| Crystal | Case | Theory | Remark | Result |
|---|---|---|---|---|
| polar orthorhombic (Pca21) HfO2 with Sc on 9.38% of the cation sites and P on 9.38% of the cation sites | stress-free, one quasi-random Hf26Sc3P3O64 cell | HSE06 | - | tr(ε^S)/3 (static, relative) 21.0; clamped static relative permittivity along a (long axis) 18.7; static dielectric constant along b at fixed strain 20.6; clamped static relative permittivity along the polar axis c 23.9 |
| Ba-doped, O-deficient tetragonal ZrO2 (P42/nmc) with Ba on 3.12% of cation sites and compensating vacancies on 1.56% of O sites | clamped to the polar phase's (001) plane at -1% biaxial strain, in its own lowest orientation, one quasi-random Zr31BaO63 cell | LDA | the same calculation in r2SCAN+rVV10 missed its lab check; linear only in small fields | tr(ε^S)/3 (static, relative) 44.2; strain-clamped static relative permittivity normal to the film, fourfold axis perpendicular to the film normal 56.5; lowest eigenvalue of the clamped static dielectric tensor 22.5; intermediate principal low-frequency dielectric constant at constant strain, ionic plus electronic 45.8; largest eigenvalue of the static dielectric tensor at fixed strain 64.3 |